DFT results

When ordered Pd₅Se₀.₅S₀.₅ in P1̄ is calculated with DFT (LDA), the cell volume per atom is 14 Å^3/atom. When PtZn₃ in I4/mmm is calculated with CHGNet 0.3.0 (machine-learned potential), the cell volume per atom is 15 Å^3/atom. We ran DFT-PBEsol on MgCd₃Cu₆Ga₂ in P3m1 and found that its cell volume per atom is 14 Å^3/atom. When NiCu₅ in P3̄m1 is calculated with PET-OMat-S (machine-learned potential), the cell volume per atom is 12 Å^3/atom. We ran SevenNet-l3i5 (machine-learned potential) on La₃SiC₂O₉F₃ in Amm2 and found that its cell volume per atom is 13 Å^3/atom. When Ag₂ZnSnO₄ in Pc is calculated with DFT-HSE06, the cell volume per atom is 15 Å^3/atom. When SrPbSn₂O₆ in I4̄2m is calculated with DFT-HSE06, the cell volume per atom is 13 Å^3/atom. When Ta₂NiPtSi₂ in P4̄m2 is calculated with PET-OMat-S (machine-learned potential), the cell volume per atom is 16 Å^3/atom.